DFT results

SevenNet-0 (machine-learned potential) predicts that ZrPdNiAl (space group F-43m) has an average volume per atom of 15.7 Å³ per atom.